Simulation summary

compound & symmetry & method & remark & result & experiment \\
\hline
SrV$_2$(P$_2$O$_7$)$_2$ & P$\bar{1}$ & r2SCAN+U & - & highest lattice vibrational frequency 1277 cm⁻¹; highest LO phonon frequency at Γ 1269 cm⁻¹; phonon band center 507 cm⁻¹; T$_D$ derived from the average phonon frequency 972 K; width of the widest forbidden frequency range between phonon bands 164 cm⁻¹; zero-point energy correction 94.3 meV per atom & - \\
InV(PO$_4$)$_2$ & C2/m & r2SCAN+U & - & highest lattice vibrational frequency 1175 cm⁻¹; highest LO phonon frequency at Γ 1169 cm⁻¹; phonon band center 495 cm⁻¹; T$_D$ derived from the average phonon frequency 950 K; width of the widest forbidden frequency range between phonon bands 188 cm⁻¹; zero-point energy correction 92.1 meV per atom & - \\
chlorspodiosite (Ca$_2$(PO$_4$)Cl) & - & DFT-r2SCAN & - & highest lattice vibrational frequency 1129 cm⁻¹; highest LO phonon frequency at Γ 1122 cm⁻¹; phonon band center 400 cm⁻¹; T$_D$ derived from the average phonon frequency 768 K; width of the widest forbidden frequency range between phonon bands 324 cm⁻¹; zero-point energy correction 74.5 meV per atom & - \\
CaRuO4 & I41/amd & DFT-r2SCAN & - & highest lattice vibrational frequency 888 cm⁻¹; phonon band center 331 cm⁻¹; T$_D$ derived from the average phonon frequency 635 K; width of the widest forbidden frequency range between phonon bands 403 cm⁻¹; zero-point energy correction 61.6 meV per atom; heat capacity per unit mass at constant volume and 298 K 0.574 J/g·K & - \\
AuSiP & R3m & DFT-r2SCAN & - & highest lattice vibrational frequency 564 cm⁻¹; highest LO phonon frequency at Γ 564 cm⁻¹; phonon band center 258 cm⁻¹; T$_D$ derived from the average phonon frequency 495 K; width of the widest forbidden frequency range between phonon bands 118 cm⁻¹; zero-point energy correction 48.0 meV per atom & - \\
YBiO$_3$ & C2/c & DFT-r2SCAN & - & highest lattice vibrational frequency 622 cm⁻¹; phonon band center 284 cm⁻¹; T$_D$ derived from the average phonon frequency 544 K; width of the widest forbidden frequency range between phonon bands 16 cm⁻¹; zero-point energy correction 52.8 meV per atom; heat capacity per unit mass at constant volume and 298 K 0.299 J/g·K & - \\
C$_6$H$_6$N$_9$Na$_3$O$_3$ & P$\bar{6}$2c & r2SCAN+rVV10 & - & highest lattice vibrational frequency 3764 cm⁻¹; highest LO phonon frequency at Γ 3764 cm⁻¹; phonon band center 850 cm⁻¹; T$_D$ derived from the average phonon frequency 1630 K; width of the widest forbidden frequency range between phonon bands 809 cm⁻¹; zero-point energy correction 158.1 meV per atom & - \\
Sn$_3$O$_4$ & Pbam & DFT-r2SCAN & - & highest lattice vibrational frequency 625 cm⁻¹; phonon band center 293 cm⁻¹; T$_D$ derived from the average phonon frequency 561 K; width of the widest forbidden frequency range between phonon bands 0 cm⁻¹; zero-point energy correction 54.4 meV per atom; heat capacity per unit mass at constant volume and 298 K 0.341 J/g·K & - \\
LaPS & Pnma & DFT-r2SCAN & - & highest lattice vibrational frequency 443 cm⁻¹; phonon band center 201 cm⁻¹; T$_D$ derived from the average phonon frequency 385 K; width of the widest forbidden frequency range between phonon bands 66 cm⁻¹; zero-point energy correction 37.3 meV per atom; heat capacity per unit mass at constant volume and 298 K 0.338 J/g·K & - \\
hexagonal Rb$_3$Bi & P6$_3$/mmc & r2SCAN+rVV10 & may be too low, without LO-TO splitting & highest lattice vibrational frequency 92 cm⁻¹ & - \\
BaGa2O4 & Cmc21 & DFT-r2SCAN & - & highest lattice vibrational frequency 834 cm⁻¹; highest LO phonon frequency at Γ 834 cm⁻¹; phonon band center 333 cm⁻¹; T$_D$ derived from the average phonon frequency 639 K; width of the widest forbidden frequency range between phonon bands 64 cm⁻¹; zero-point energy correction 62.0 meV per atom & - \\
SrSnF6 & R-3 & DFT-r2SCAN & - & highest lattice vibrational frequency 621 cm⁻¹; highest LO phonon frequency at Γ 620 cm⁻¹; phonon band center 251 cm⁻¹; T$_D$ derived from the average phonon frequency 482 K; width of the widest forbidden frequency range between phonon bands 189 cm⁻¹; zero-point energy correction 46.7 meV per atom & - \\
post-perovskite CaRhO$_3$ & - & DFT-r2SCAN & may be too low, without LO-TO splitting & highest lattice vibrational frequency 625 cm⁻¹ & - \\
RbS$_3$ & P$\bar{1}$ & r2SCAN+rVV10 & - & highest lattice vibrational frequency 584 cm⁻¹; highest LO phonon frequency at Γ 581 cm⁻¹; phonon band center 185 cm⁻¹; T$_D$ derived from the average phonon frequency 355 K; width of the widest forbidden frequency range between phonon bands 224 cm⁻¹; zero-point energy correction 34.4 meV per atom & - \\
Bi2Cu5B4O14 & P-1 & DFT-r2SCAN & - & highest lattice vibrational frequency 1414 cm⁻¹; phonon band center 467 cm⁻¹; T$_D$ derived from the average phonon frequency 896 K; width of the widest forbidden frequency range between phonon bands 176 cm⁻¹; zero-point energy correction 86.9 meV per atom; heat capacity per unit mass at constant volume and 298 K 0.421 J/g·K & - \\
MgIn$_4$SnSe$_8$ & R3m & r2SCAN+rVV10 & - & highest lattice vibrational frequency 269 cm⁻¹; phonon band center 127 cm⁻¹; T$_D$ derived from the average phonon frequency 244 K; width of the widest forbidden frequency range between phonon bands 29 cm⁻¹; zero-point energy correction 23.7 meV per atom; heat capacity per unit mass at constant volume and 298 K 0.272 J/g·K & - \\
Ba$_3$FeS$_5$ & Pnma & r2SCAN+rVV10 & - & highest lattice vibrational frequency 416 cm⁻¹ & - \\
Ba$_3$InRuIrO$_9$ & P6$_3$mc & DFT-r2SCAN & may be too low, without LO-TO splitting & highest lattice vibrational frequency 776 cm⁻¹ & - \\
Ti2GeC MAX phase & P63/mmc & DFT-r2SCAN & - & highest lattice vibrational frequency 663 cm⁻¹; phonon band center 327 cm⁻¹; T$_D$ derived from the average phonon frequency 627 K; width of the widest forbidden frequency range between phonon bands 195 cm⁻¹; zero-point energy correction 60.8 meV per atom; heat capacity per unit mass at constant volume and 298 K 0.440 J/g·K & Debye temperature 625 K (211 MAX phase, calorimetric) \\
Ba$_2$Ge & Pnma & DFT-r2SCAN & may be too low, without LO-TO splitting & highest lattice vibrational frequency 145 cm⁻¹ & - \\
Ba2Cd2As3 & C2/m & r2SCAN+rVV10 & - & highest lattice vibrational frequency 234 cm⁻¹; phonon band center 111 cm⁻¹; T$_D$ derived from the average phonon frequency 213 K; width of the widest forbidden frequency range between phonon bands 37 cm⁻¹; zero-point energy correction 20.7 meV per atom; heat capacity per unit mass at constant volume and 298 K 0.234 J/g·K & - \\
Ca4SnS5 & I4 & DFT-r2SCAN & - & highest lattice vibrational frequency 330 cm⁻¹; highest LO phonon frequency at Γ 330 cm⁻¹; phonon band center 181 cm⁻¹; T$_D$ derived from the average phonon frequency 346 K; width of the widest forbidden frequency range between phonon bands 0 cm⁻¹; zero-point energy correction 33.6 meV per atom & - \\
Ho$_6$RhBi$_2$ & P$\bar{6}$2m & r2SCAN+rVV10 & - & highest lattice vibrational frequency 150 cm⁻¹; phonon band center 88 cm⁻¹; T$_D$ derived from the average phonon frequency 169 K; width of the widest forbidden frequency range between phonon bands 0 cm⁻¹; zero-point energy correction 16.4 meV per atom; heat capacity per unit mass at constant volume and 298 K 0.146 J/g·K & - \\
Li$_2$CeMgSe$_4$ & P2/m & DFT-r2SCAN & - & highest lattice vibrational frequency 315 cm⁻¹; highest LO phonon frequency at Γ 315 cm⁻¹; phonon band center 147 cm⁻¹; T$_D$ derived from the average phonon frequency 282 K; width of the widest forbidden frequency range between phonon bands 0 cm⁻¹; zero-point energy correction 27.3 meV per atom & - \\